First-principles data

ScZr3 in Pmm2 was studied in rMS-RPBEl (remark: doubtful: the average over energy may be far from the value at the Fermi level itself, and can even change the other way), where its DOS within ~0.2 eV of E_F equals 0.899 states/eV per atom and its ⟨v_F⟩ equals 2.537 10⁵ m/s.
Within DFT-PBEsol, La5Ag in P4/mmm ((110) biaxial strain, ε = +1%) is found to have a DOS within ~0.2 eV of E_F of 1.399 states/eV per atom, a strain energy of 1.106 meV per atom and a mean in-plane stress σ_∥ (positive = tensile) of 0.475 GPa.